Simulation summary

Crystal, Space group, System, Theory, Bulk modulus B_0 [GPa]
orthorhombic ordered W₅Ge₀.₅Si₂.₅, Fmm2, -, PET-MAD-S 1.6 (machine-learned potential), 250
trigonal B₃PAsSb, P3m1, -, DFT-LDA, 136
Fe3Ni5, Pm, -, MACE-MPA-0 (machine-learned potential), 180
rhombohedral AgScF₄, R3̄m, -, DFT (PBE), 71
monoclinic ordered AlTa₀.₅Nb₀.₅O₄, P2, -, MACE-MPA-0 (machine-learned potential), 193
tetragonal MgCu₂Se₂, P4̄m2, -, DFT (PBE), 58
rhombohedral BaHgO₂, R3̄m, -, r2SCAN meta-GGA, 52
rhombohedral ordered SnTe₀.₇₅Se₀.₂₅, R3m, cell parameters taken from Ge₄Te₃Se, DFT (PBEsol), 94
tetragonal NaLiTe, P4/nmm, -, r2SCAN meta-GGA, 25
cubic NbRu₂Al, Fm3̄m, -, DFT (PBEsol), 251
rhombohedral ordered Ga₀.₆Al₀.₄P₀.₄Sb₀.₆, R3m, -, PET-OMAD-S (machine-learned potential), 60
monoclinic ordered Mg₂Ge₀.₅Si₀.₅O₄, C2/m, -, DFT (PBE), 154